Simulation summary

## F_O in amorphous Ga-Zn oxide (Ga:Zn = 1:2), for EF at the conduction band minimum and ½F2 and ½O2 reservoirs, at the oxygen site formerly bound to gallium at 1.83 and 1.85 Å and zinc at 1.99 Å
HSE06 hybrid DFT results
remark: a learned potential made the glass; not checked against measurements; one site in one model; includes a lasting rearrangement of the glass
E^f (q = +1): -0.14 eV

## Al(N(CH3)2)(acac) adsorbed on Al/Ru-terminated RuAl(110), acac: acetylacetonate
r2SCAN+rVV10//rev-vdW-DF2 results
remark: the same calculation in rev-vdW-DF2 missed its lab check; the slab's lower magnetic state isn't used
formation energy w.r.t. Al(s) + CH4(g) + H2O(g) + NH3(g) + H2(g): 3.34 eV

## oxygen vacancy (V_O) close to the interface between amorphous HfO2 and amorphous Al2O3, d = 4.1 Å from interface 1 into a-Al2O3, local coordination 3 × Al, EF = EV (a-HfO2), μ ref. O2 molecule
HSE06 hybrid DFT results
remark: one site in one model; not converged with the cell's size; not checked against measurements
defect formation energy E_f for q = +1: 2.98 eV

## CH_ad on the Si termination of tetragonal WSi2(112) already bearing N adatoms at an areal density of 12.1 nm⁻², surface cell area 1.24 nm²
r2SCAN+rVV10//rev-vdW-DF2 results
remark: the same calculation in rev-vdW-DF2 missed its lab check on clean surfaces; the surface itself rearranges; the layer rearranges into a higher form than its reference, and a lower one may exist; the layer has a lower arrangement that the search missed; may include a further rebuilding of the surface
formation energy with CH4(g) and H2(g) as reference states: 0.92 eV
adsorption energy relative to that on the clean surface (positive = destabilized): 0.11 eV

## CH2/CoAl(110) adsorption system (Al/Co-terminated, 7.7 CH3/nm² preadsorbed), surface cell area 0.91 nm²
r2SCAN+rVV10//rev-vdW-DF2 results
remark: the same calculation in rev-vdW-DF2 missed its lab check on clean surfaces; the energy of spin polarization is rev-vdW-DF2's; the slab's lower magnetic state isn't used
formation energy with CH4(g) and H2(g) as reference states: 1.76 eV
adsorption energy relative to that on the clean surface (positive = destabilized): 1.07 eV

## SiH3 adsorbed on Si-terminated CoSi2(111) precovered with 2.7 Me-amd per nm², 1.49 nm² cell, Me-amd: N,N'-dimethylacetamidinate
r2SCAN+rVV10//rev-vdW-DF2 results
remark: the same calculation in rev-vdW-DF2 missed its lab check on clean surfaces; the layer has a lower arrangement that the search missed
formation energy with SiH4(g) and H2(g) as reference states: -1.09 eV

## Ni(CH3CH(CH3)NC(CH3)NC(CH3)CH3)(iPr-amd) adsorbed on Al-terminated NiAl(100), iPr-amd: N,N'-diisopropylacetamidinate
optB88-vdW//rev-vdW-DF2 results
remark: the same calculation in rev-vdW-DF2 missed its lab check
formation energy w.r.t. Ni(s) + CH4(g) + NH3(g) + H2(g): 9.14 eV

## one H captured at an O vacancy in the amorphous phase of In2O3 (cells of 150 atoms), mean over sites, Fermi level at the conduction band minimum, against ½O2 and ½H2
HISS results
remark: a learned potential made the glass; not checked against measurements; some of its traps are shallow in r2SCAN, and may ionise in a larger cell
E^f (q = -1): 5.04 eV

## Mo(N(CH3)2)3 adsorbed on Mo/Si-terminated tetragonal MoSi2(110)
RPBE//rev-vdW-DF2 results
remark: the same calculation in rev-vdW-DF2 missed its lab check
formation energy w.r.t. Mo(s) + CH4(g) + NH3(g) + H2(g): 6.95 eV

## oxygen vacancy (V_O) close to the interface between amorphous ZrO2 and amorphous SiO2, with the Fermi level at the a-ZrO2 VBM and O2 molecules as reference state, 0.6 Å into a-ZrO2 from interface 2, bonds to 1 silicon and 2 zirconium
r2SCAN meta-GGA results
remark: one site in one model; includes a wider rearrangement of the stack; not converged with the cell's size; not checked against measurements
defect formation energy E_f for q = -1: 10.27 eV

## SiH3 adsorbed on Si-terminated NbSi2(10-12) precovered with 16.3 F per nm², 1.53 nm² cell
RPBE//rev-vdW-DF2 results
remark: the same calculation in rev-vdW-DF2 missed its lab check on clean surfaces; the surface itself rearranges; the layer rearranges into a higher form than its reference, and a lower one may exist; the layer has a lower arrangement that the search missed; may include a further rebuilding of the surface
formation energy with SiH4(g) and H2(g) as reference states: 1.24 eV
adsorption energy relative to that on the clean surface (positive = destabilized): 1.64 eV

## Ga-site Al near the a-Al2O3/a-InGa3Zn2O8 interface, 2.1 Å into the amorphous InGa3Zn2O8 from interface 1, at a site bonded to 4 O, Fermi level at the VBM of amorphous InGa3Zn2O8, against fcc Al and α-Ga
r2SCAN meta-GGA results
remark: one site in one model; not checked against measurements
defect formation energy E_f for q = 0: -2.76 eV

## an As vacancy near the interface of HfO2 on Ga-terminated GaAs(001), 1.8 Å into the GaAs from interface 1, the upper cation-terminated (001) face of GaAs against HfO2, at a site bonded to 4 Ga, Fermi level at the VBM of GaAs, against grey As
HSE06 hybrid DFT results
remark: one site in one model; the defect moves or rebonds away from this site; not checked against measurements
defect formation energy E_f for q = -4: 8.30 eV

## CH2OH on CO-precovered Ir(111) (7.8 CO/nm²), surface cell area 1.03 nm²
optB88-vdW//rev-vdW-DF2 results
remark: the same calculation in rev-vdW-DF2 missed its lab check on clean surfaces; the layer rearranges into a higher form than its reference, and a lower one may exist
formation energy w.r.t. CH4(g) + H2O(g) + H2(g): 1.14 eV
adsorption energy relative to that on the clean surface (positive = destabilized): 0.40 eV

## F_O in amorphous In-Zn oxide (In:Zn = 1:2), O site, pre-defect bonds 1.96/2.03 Å to Zn and 2.06/2.46 Å to In, EF = EC, vs. ½F2 and ½O2
r2SCAN meta-GGA results
remark: a learned potential made the glass; not checked against measurements; one site in one model
E^f (q = +1): -1.93 eV

## near-interface O vacancy in GeO2/Ge(111), 3.6 Å into the amorphous GeO2 from interface 1, site bonded to 2 Ge, EF at the VBM of Ge, vs. O2 molecules
HISS results
remark: one site in one model; not checked against measurements
defect formation energy E_f for q = 0: 3.49 eV
defect formation energy E_f for q = -1: 5.45 eV
defect formation energy E_f for q = -2: 7.00 eV